Computed values

Crystal, Space group, Functional, K0 [GPa]
La8PdAl2, C2/m, r²SCAN, 38
Ba4Zn3Ga, Pmm2, r²SCAN, 24